Computed values

r²SCAN+rVV10 predicts that a single P atom adsorbed on clean InAs(110) (remark: probably depends on the cell's size) has a d_TS(ad–As), shortest, lowest-barrier hop of 2.45 Å, an adatom height at the transition state of the easiest hop, relative to the clean surface's outermost atom of -0.07 Å, a net Bader charge at the saddle point of the lowest-energy hopping path of -0.43 e and a magnitude of the Hirshfeld atomic spin population N↑ − N↓ of the adatom at the easiest hop's saddle point of 0.29 μB.
RPBE on rescaled r²SCAN geometries gives one additional B atom incorporated in an amorphous Ti42Si8N50 matrix (in one cell, at the highest saddle of the easiest endless path, with nearby atoms N 1.50, N 1.55, Ti 2.24, Ti 2.44, Ti 2.44, Ti 2.46, Ti 2.83 Å away, without zero-point energy) (remark: not checked against measurements; an unconverged hop may be higher; for H in metallic glasses such barriers are mostly above the measured ones; a learned potential made the glass) a Q_perm per atom, from α-rhombohedral B of 1.81 eV and an activation energy for diffusion of 2.89 eV.
DFT-HSE06 predicts that nitrogen on the oxygen site with added hydrogen near the interface of a-HfO2 on a-In3GaZn2O8 (0.5 angstroms inside the In3GaZn2O8 (amorphous) from interface 1) (remark: one site in one model; the passivant doesn't stay bonded at the defect) has a net spin moment of the cell at charge +1 of 1 μB and a largest atomic Hirshfeld spin population, on N, charge state +1 of 0.77 μB.
transition-state theory on r²SCAN+rVV10 predicts that the ligand transfer F* + CH3COCl → Cl* + CH3COF, which hands Cl to a top Zr atom (originally bonded to 6 F) on β-ZrF4(100) (1.54 nm² cell) (remark: this method missed its lab check on barriers; a higher saddle may lie on the way; a lower path may exist; the products lie above the transition state) has a log10 of the pseudo-first-order rate constant in s⁻¹ per free site, from the gas at 1 Torr and 250 °C of 2.9, a log10 of the pseudo-first-order rate constant in s⁻¹ per free site, from the gas at 1 Torr and 350 °C of 2.5, a log10 of the surface reaction rate constant in s⁻¹ at 150 °C, from the adsorbed state of 1.4, a log10 of the surface reaction rate constant in s⁻¹ at 250 °C, from the adsorbed state of 3.7 and a log10 of the surface reaction rate constant in s⁻¹ at 350 °C, from the adsorbed state of 5.2.
PBEsol on HSE06 geometries gives vanadium substituting for Si adjacent to S substituting for C in 4H-SiC (4H polytype, charge +1, spin 1, on the quasi-cubic site of C and the quasi-cubic site of Si, about C3v symmetry, nucleus: C with 3 Si at 1.84 to 1.85 Å and 1 V at 1.98 Å, 1.98 Å from the atom with the most spin, mean of 3 alike) an A_iso(¹³C) of -8.65 MHz, an axial component b of the carbon-13 hyperfine tensor (A∥ = a + 2b) of 1.73 MHz and a N↑ − N↓ in the atom's Voronoi cell of 0.019 electrons.
PBEsol (partly with r²SCAN force constants) + T-matrix and Boltzmann transport gives O substituting for Te in zinc-blende ZnTe (1×10²⁰ cm⁻³ neutral defects, O displaced from the lattice site after relaxation) (remark: the same calculation in r2SCAN missed its lab check) a ⟨τ_ph-def⁻¹⟩ at 0.5 THz (IFC perturbation only) of 0.68 ns⁻¹, a ⟨τ_ph-def⁻¹⟩ at 1 THz (IFC perturbation only) of 59 ns⁻¹, a ⟨τ_ph-def⁻¹⟩ at 1.5 THz (IFC perturbation only) of 43 ns⁻¹ and a ⟨τ_ph-def⁻¹⟩ at 2 THz (IFC perturbation only) of 70 ns⁻¹.
r²SCAN+rVV10 gives WOCl4 on unpassivated CoSi2(111), Si-Co-Si trilayer-terminated (non-dissociative adsorption, θ = 0.91 nm⁻²) (remark: partly dissociated, with a bond stretched by over 18%; at best metastable, as a reacted form is lower in r2SCAN+rVV10) a shortest W_ads–Co_surf bond distance of 2.72 Å, a shortest W_ads–Si_surf bond distance of 2.52 Å, a shortest Cl_ads–Si_surf bond distance of 2.27 Å, a shortest Cl_ads–Co_surf bond distance of 2.34 Å, a shortest O_ads–Si_surf bond distance of 1.72 Å and a largest change in W-Cl bond length on adsorption of 0.561 Å.
optB88-vdW//rev-vdW-DF2 predicts that the reaction MoF5* + H* → MoF4* + HF* on Mo/Si-terminated tetragonal MoSi2(110) (remark: the same calculation in rev-vdW-DF2 missed its lab check) has an activation barrier with respect to the separately adsorbed reactants of 1.55 eV.